Simulation summary

Compound  Symmetry  Case  Theory  Remark  Result  expt.
C4HfNbTi2  Cmmm  -  r²SCAN  -  D(E) averaged from about 0.2 eV below to about 0.2 eV above EF 0.227 states/eV per atom  -
Sr2HfS4  Pbam  -1% uniaxial strain along [010]  GGA-PBEsol  -  lowest zone-centre optic mode frequency (negative when imaginary) 19.81 1/cm  -
platinum silicide  P4/nmm  -  r²SCAN  -  lattice parameter a 3.433 Å; unit-cell parameter c 4.936 Å; ρ_calc 12.74 g/cm^3; mean distance to the closest neighbouring atom 2.414 Å  PtSi (MnP type, Pnma): density = 12.394 g/cm³ (X-ray density)
CdSSe3Zn3  P3m1  -  DD-RSH-CAM  -  theoretical direct band gap 2.367 eV  -
MgSnZn2Te4  I-4  on the lattice of CdSnZn2Te4  PET-OMAD-S (machine-learned potential)  without LO-TO splitting  maximum zone-center phonon frequency (no LO-TO splitting) 230 1/cm  -
InO3PSr3  P63/mmc  -  r2SCAN+D4  -  cell volume per atom 24.1 Å³/atom  -
Ge2Pd2Si  Cm  -  GGA-PBEsol  -  ρ_calc 7.392 g/cm^3; mean distance to the closest neighbouring atom 2.428 Å; lattice parameter a 17.70 Å; cell length b 3.993 Å; unit-cell parameter c 4.912 Å; β angle of the conventional unit cell 91.43 degrees  -
ClH2Se  P1  -  DFT-LDA  doubtful; without LO-TO splitting  maximum zone-center phonon frequency (no LO-TO splitting) 2270 1/cm  -
S3SeTeZn5  Imm2  -  r²SCAN  without LO-TO splitting  maximum zone-center phonon frequency (no LO-TO splitting) 314 1/cm  -
Al2GaN3  P3m1  +1% biaxial strain in the (0001) plane  r²SCAN  -  out-of-plane strain ε⊥ for the (0001) orientation -0.372 %  -
Ge4HfN8Si  R3m  -  r²SCAN  -  lowest zone-centre optic mode frequency (negative when imaginary) 86.55 1/cm; directionally averaged lattice thermal conductivity κL at 300 K 8.203 W/(m·K); κL (⊥ c, 300 K) 7.442 W/(m·K); κL,c(300 K) 9.724 W/(m·K); direction-averaged lattice contribution to the thermal conductivity at 300 K with every element isotopically pure 8.344 W/(m·K)  -
Ti3Mn2Fe  P4/mmm  -  GAM  doubtful  D(E) averaged from about 0.2 eV below to about 0.2 eV above EF 1.174 states/eV per atom; spin polarization near EF -45.11 %; max. atomic spin moment ms 2.490 Bohr magnetons  -